DFT results

CsCl-type LaAg (Pm-3m), r2SCAN structure; hybrid DFT (HSE06) (remark: the lattice has imaginary phonons at 295 K in one or more functionals); ρ₀ × λ, isotropic constant electron mean free path 12.6 ×10⁻¹⁶ Ω m²
perovskite SrTiO3 with 1 Hf for Ti in 4 formula units, (111) film at 0% biaxial strain, space group P1, pseudocubic axes a ≤ b ≤ c; DFT (PBEsol) (remark: not checked against measurements; for one orientation of the dopants; the cell is polar, so this may be a frozen ferroelectric's response; omits the quantum motion that keeps real SrTiO3 non-polar; includes local shifts around the defects); ionic contribution to the polarization based on formal charges 13.6 μC/cm2
α-cristobalite SiO2(101) with 4.9 single silanols per nm², N atom (in C7H15N2, which has no bond to the surface; bonded to H and 2 C; donating an H bond to O; one of 2 alike) of reacted N,N'-dimethyl-2,4-pentanediimine (enamine) (turned into C7H15N2 (with H from the slab, with no bond to the surface)), coverage 0.61 per nm²; PBEsol ΔSCF on r²SCAN+rVV10 geometries (remark: its lab check passed, but had no case like this; other products may be lower); N 1s core-electron binding energy (CEBE) from the adsorbate-free substrate's vacuum level on a scale anchored to one measured line 405.18 eV
a-InGaZnO4 (cooling rate 3 K/ps), O atom (neighbours Ga at 1.79 Å (which has 4 O), Zn at 1.90 Å (4 O), In at 2.15 Å (6 O)), defect-free, quenched sample 5; HSE06 ΔSCF on r²SCAN geometries (remark: not checked against measurements; a learned potential made the glass); O 1s core-level shift (CLS) from the mean O binding energy in the pristine film 0.10 eV
[Ni(N2H4)(H2O)5]2+ (solvent: water), octahedral, triplet, ligand bound by 1 amine N; ligand, in any protonation state: hydrazine; B3LYP-D4/C-PCM with no outer waters; Ni–N(amine) bond length 2.088 angstrom; d_min(Ni–OH2) 2.096 angstrom; longest Ni–OH2 bond length 2.104 angstrom
native cobalt oxide, modelled as wurtzite CoO(0001) with 5.7 bridging OH/nm², reaction O-H* + Ru(tmm)(CO)3 → O-Ru(CO)3(tmm·H)* (Ru(tmm)(CO)3 = tricarbonyl(trimethylenemethane)ruthenium) at a full inhibitor layer of acetylacetone (enol) (bound by Hacac + OH* → C5H7O2* + H2O; 2.8 per nm²), 1.40 nm² cell, gas at 10 Pa; transition-state theory on optB88-vdW//r²SCAN+rVV10 (remark: not checked against measurements; from a constrained structure, not a true saddle; other bonds change too; this method nearly closes the oxide's gap; with estimated vibrations); Arrhenius activation energy Ea with the adsorbed state as initial state, T = 250 °C 2.55 eV; log k (base 10, k in s⁻¹) for the surface reaction from the adsorbed state at 250 °C -11.6; log10 of the back-reaction rate constant in s⁻¹ at 250 °C -6.2; log10 γ (γ = reaction probability per collision) at 250 °C -23.0
Ta3B2 (P4/mbm); DFT (r2SCAN); a 6.181 angstrom; c 3.287 angstrom; vs measured: a = 6.184 Å (U3Si2 type)
amorphous Al2O3 with 7.2 OH per nm², reaction C2H5O* + H2O → EtOH + OH* at a full inhibitor layer of ethanol (bound by EtOH + OH* → C2H5O* + H2O; 5.4 per nm²), 1.11 nm² cell, gas at 10 Pa; transition-state theory on optB88-vdW//r²SCAN+rVV10 (remark: r2SCAN+rVV10 missed its lab check on layers' densities and losses; one patch of a glass that a learned potential made; the loss may only thin the layer; the reference surface relaxed to a lower form; the slab has a lower form); lg(r_net / s⁻¹) per site, competing pathways excluded, T = 150 °C 0.4; lg(r_net / s⁻¹) per site, competing pathways excluded, T = 250 °C 0.4; lg(r_net / s⁻¹) per site, competing pathways excluded, T = 350 °C 0.5; lg(r_net / s⁻¹) per site, competing pathways excluded, T = 450 °C 0.6
amorphous In-Ga-Zn oxide (In:Ga:Zn = 5:1:3), O atom (neighbours Ga at 1.84 Å (which has 5 O), In at 2.10 Å (5 O), In at 2.11 Å (5 O)), defect-free, quenched sample 4, 1 eV broadening, energy scale calibrated to ZnO's measured peak; r²SCAN with half a core hole (remark: not checked against measurements; a learned potential made the glass); O K-edge XAS peak cross-section (1st of 3 peaks) 0.59 Mb; X-ray absorption cross-section σ at the 2nd of 3 O K-edge peaks 0.95 Mb; O K-edge XANES intensity at the top of peak 3 of 3 (as a cross section) 1.05 Mb
orthorhombic perovskite PbZrO3 (Pbam), H on the O site, on the 4g site with 2 Zr + 1 Pb neighbours at a mean 2.21 Å; hybrid DFT (HSE06); nearest-neighbor H-Zr distance (charge state +1) 2.23 angstrom; H off-site displacement, q = +1 0.01 angstrom; nearest-neighbor H-Zr distance (charge state -1) 2.17 angstrom; H off-site displacement, q = -1 1.15 angstrom
a-SiN:H with 20 at.% H (Si44N62H26 model), reaction Si-H + HF → Si-F + H2 of one molecule with one Si-H bond, at one 1.49 Å bond picked as typical, with the attacked Si bonded to 1 H and 3 N, and the leaving H to 1 Si, before the molecule comes; r²SCAN+rVV10 (remark: the glass is a bond-switching model); Bader effective charge of the Si being attacked 2.99 e; Bader charge on the leaving H atom -0.69 e
graphite(0001) surface, one impact of a neutral 42 eV Ar atom, incident along the normal, on a line that passes 0.70 Å from C at the top and 0.72 Å from C at the top, slab at 0 K, depths below the host's highest atom, negative above it; r²SCAN molecular dynamics (remark: one trajectory, not a mean); lattice kinetic energy of the slab at time 63.3 fs 12.44 eV; lattice kinetic energy of the slab at time 84.9 fs 17.92 eV; lattice kinetic energy of the slab at time 97.4 fs 14.69 eV; lattice kinetic energy of the slab at time 108.5 fs 12.55 eV; lattice kinetic energy of the slab at time 119.3 fs 17.25 eV; lattice kinetic energy of the slab at time 130.5 fs 14.05 eV
outward H diffusion step at the Al3Sc(111) surface terminated by Al and Sc, the most weakly bound atom of an adsorbed layer of 10.3 H atoms/nm² (9 per cell), with the others left on the surface, from its most stable site up to 2.15 Å deep to that on the surface; rev-vdW-DF2 (remark: not checked against measurements; the saddle leads to a state with another adatom moved); Ea (overall, without ZPE) 0.46 eV; zero-point vibrational energy (ZPVE) correction to the barrier height -0.06 eV; preexponential factor A at 300 °C 1.1e+13 s⁻¹
aqueous oxidation of the Si-H bond of Si(SiH3)(NH2)(OH)-H (a cluster model of silicon with nitrogen) by peracetic acid, 3 further explicit waters, etchant at 1 mol/L, multistep oxidation; ωB97M-V/C-PCM//B3LYP-D4 (remark: this method missed its lab check; the change with temperature is unreliable; probably overstates the barrier, as another protonated group would leave first); log10 of the pseudo-first-order Eyring rate constant per bond in s⁻¹ at 80 °C and 1 mol/L etchant 3.7
system of two uncharged Ca atoms in free space, lowest electronic state found, spin-unrestricted; scalar-relativistic CCSD(T) (remark: less sure, as one determinant describes the pair poorly; unlike r2SCAN's); 2M_S at R = 0.25 Å 0.00
Al3Ni (Pnma), exchange of a host Al atom with a neighboring Al vacancy, 2.83 Å jump with fractional vector 0, -0.39, 0, from the 8d Al site to an equivalent one; PBEsol + a wind-force scattering model (remark: the same calculation in r2SCAN missed its lab check; its sign is often wrong in transition metals); wind effective charge–resistivity product K for current along the hop direction (negative if the atom is pushed with the electrons) -34 μΩ·cm
gas-phase protolysis RuCp2 + HCl → RuCpCl + CpH; ωB97X-D3(BJ); entropy of the singlet transition state relative to the separated reactants at 298 K and 1 bar -123.1 J/(mol K); ZPE correction to the singlet barrier height measured from the isolated reactants 6.8 kJ mol⁻¹
bare Ir(111) surface, reaction WF5* → WF4* + F* (further dissociation; following WF6 → WF5* + F*; the grafted W is bonded to three Ir of the surface), 1.02 nm² cell; rev-vdW-DF2//r²SCAN+rVV10 (remark: not checked against measurements); energy of reaction 0.08 eV
bare monoclinic HfO2(001), surface Hf atom (bonded to 4 O, and to S of the adsorbate; 0.8 Å below the adsorbate-free surface's top heavy atom) beside reacted H2S (split into SH (on Hf) and H (on O)), coverage 0.95 per nm²; r²SCAN on r²SCAN+rVV10 geometries (remark: the surface is metastable, as it has a lower form; other products may be lower); Hf Bader charge (ground state) 2.47 e; QTAIM charge of Hf in the presence of the core hole, including the hole's charge 2.56 e
pristine NiAl(110), surface Ni atom (bonded to 6 Al and 4 Ni, and to W of the adsorbate; 0.2 Å below the adsorbate-free surface's top heavy atom) beside intact adsorbed WCl5, coverage 1.08 per nm²; r²SCAN+rVV10; shortest Ni-Al bond distance 2.40 angstrom; longest Ni-Al bond distance 2.50 angstrom; shortest Ni-Ni bond distance 2.75 angstrom; longest Ni–Ni bond 2.93 angstrom; Ni–W bond length to the adsorbate 2.43 angstrom
H-terminated Si(100)-(2×1) (one H per dimer atom), ordered monolayer of the alkyne C8H6 (Si-H* + R-C≡CH → Si-CH=CHR*, R = phenyl), 3.38 molecules per nm², 2 per cell; BEEF-vdW on rev-vdW-DF2 geometries (remark: this kind of calculation missed its lab check; such changes were mostly too negative); ΔWF upon coating (vacuum-level offset, band bending not included) -0.88 eV
amorphous Zr2Al2O7, reaction Al-O + NH3 → Al-NH2 + H-O of one molecule with one Al-O bond, mean over 3 typical bonds; r²SCAN on r²SCAN+rVV10 geometries (remark: barely checked against measurements; a learned potential made the glass; probably about 0.2 eV too low, to judge by coupled cluster on molecules; the search is unsure in glasses with a metal; at some sites the attacked bond doesn't fully break; at some sites it includes a lasting rearrangement of the glass); energy of the activated complex relative to the free gas and the bare glass 2.84 eV
m-ZrO2(-111) fluorinated to 18.0 F per nm², ligand transfer F* + BCl3 → Cl* + BFCl2, which hands Cl to a top Zr atom (originally bonded to 5 F and 3 O), 1.33 nm² cell; transition-state theory on RPBE//r²SCAN+rVV10 (remark: r2SCAN+rVV10 missed its lab check on barriers; a higher saddle may lie on the way; the starting site has a lower form; the surface is metastable, as it has a lower form; this method's largest rise lies between other states); log10(rate/s⁻¹) per free site, from the gas at 1 Torr and 150 °C -16.7; log10(rate/s⁻¹) per free site, from the gas at 1 Torr and 250 °C -13.3; log10(rate/s⁻¹) per free site, from the gas at 1 Torr and 350 °C -10.9
the reaction NH* → H* + N* on Al3Ta(110); non-spin-polarized r²SCAN+rVV10//rev-vdW-DF2 in VASP (remark: the same calculation in rev-vdW-DF2 missed its lab check; these minima needn't be the lowest); forward energy barrier measured from the nearest reactant-side minimum along the reaction path 1.823 eV; barrier of the reverse reaction from the nearest minimum on the product side of the transition state 0.906 eV